First-principles data

Crystal  Space group  Theory  Result
(111) Mg2 Si2 Y1 surface  P4/mmm, no. 123  PET-MAD  transition-state energy for H2 dissociation (MLIP energies and geometries) 0.37 eV; ΔE_ads of undissociated H2 (relaxed and computed with an ML potential) -0.15 eV; E_ads(dissociated H2, adjacent fragments, MLIP//MLIP) -0.68 eV
(10-12) Be1 Si1 Zr1 surface  P6_3/mmc, no. 194  PET-MAD  transition-state energy for H2 dissociation (MLIP energies and geometries) -0.40 eV; ΔE_ads of undissociated H2 (relaxed and computed with an ML potential) -0.52 eV; E_ads(dissociated H2, adjacent fragments, MLIP//MLIP) -2.52 eV
(0001) Bi1 C1 In1 Zr2 surface  R3m, no. 160  PET-MAD  transition-state energy for H2 dissociation (MLIP energies and geometries) 0.67 eV; E_ads(dissociated H2, adjacent fragments, MLIP//MLIP) 0.14 eV
(0001) Al1 B1 surface  P-3m1, no. 164  PET-MAD  transition-state energy for H2 dissociation (MLIP energies and geometries) 0.91 eV; E_ads(dissociated H2, adjacent fragments, MLIP//MLIP) 0.27 eV
(131) Ge1 Ni1 Si1 Y1 surface  Cmcm, no. 63  PET-MAD  transition-state energy for H2 dissociation (MLIP energies and geometries) -0.31 eV; ΔE_ads of undissociated H2 (relaxed and computed with an ML potential) -0.57 eV; E_ads(dissociated H2, adjacent fragments, MLIP//MLIP) -0.64 eV
(010) MoAlB MAB phase surface  Cmcm, no. 63  PET-MAD  transition-state energy for H2 dissociation (MLIP energies and geometries) 0.27 eV; E_ads(dissociated H2, adjacent fragments, MLIP//MLIP) -0.79 eV
(0001) Al1 La1 Si2 surface  P-3m1, no. 164  PET-MAD  transition-state energy for H2 dissociation (MLIP energies and geometries) 0.67 eV; ΔE_ads of undissociated H2 (relaxed and computed with an ML potential) -0.07 eV; E_ads(dissociated H2, adjacent fragments, MLIP//MLIP) -0.02 eV
(0001) Ga1 Pt1 Si1 surface  R-3m, no. 166  PET-MAD  transition-state energy for H2 dissociation (MLIP energies and geometries) 0.92 eV; E_ads(dissociated H2, adjacent fragments, MLIP//MLIP) 0.32 eV